Simulation summary

With the RPA on formation and cohesion (on r²SCAN's orbitals), we obtain for Al4P6S18 (#5) a RPA atomization energy per atom of 3.59 eV per atom and a RPA energy of formation ΔEf of -0.66 eV per atom.

With r2SCAN, we obtain for Ni7Mn (#225) a shear elastic modulus of 104 GPa and a Young's modulus of elasticity of 266 GPa.

Calculations on OsCuBa2O6 (#87) with r2SCAN (remark: the magnetic order is undecided) yield a net spin moment of 0.10 μ_B/atom.

With diffusion Monte Carlo on cohesion (with LDA's fixed nodes, against r²SCAN), we obtain for Mg4Te3Se (#221) a DMC correction to the cohesive energy of 0.02 eV per atom.

Experiment gives NiTe (P63/mmc) a bulk modulus of 103 GPa. With r2SCAN, we obtain for NiAs-type NiTe (#194) (spin polarization neglected) a bulk elastic modulus of 106 GPa.

Calculations on Al2Mg3Se6 (#146) with r²SCAN+rVV10 yield a ρ of 3.48 g/cm³, an energy relative to competing phases of 49 meV per atom and an E_coh of 3.87 eV per atom.

With HSE06, we obtain for Ca4TeS3 (#221) a theoretical Eg of 3.03 eV.

With PBEsol+DMFT at 600 K with a fixed double counting, we obtain for AlMn3 (#139) a smaller of the magnetic-ion shares of the valence and conduction band edge states in DMFT, taken as 0 when no gap exists or a wide band sets it of 0.00 %.